Fe2GaV (Fm-3m), -0.75% biaxial strain in the (001) plane by r2SCAN => average in-plane normal stress (+ tensile, − compressive) -3.553 GPa